First-principles data

Task: estimate the MS-B86bl result for monoclinic ZrTaSn2Se8 (P2/m).
Answer: calculated band gap 0.0 eV

Task: estimate the HSE06 result for HgZn3S2Se2 (R3m) (+2% biaxial strain in the (0001) plane).
Answer: lattice constant a 4.076 Å, lattice constant c 39.27 Å, density 5.456 g/cm³, mean distance to the nearest neighbour 2.425 Å, shortest distance from S to its first shell of neighbours 2.345 Å and longest distance from S to its first shell of neighbours 2.450 Å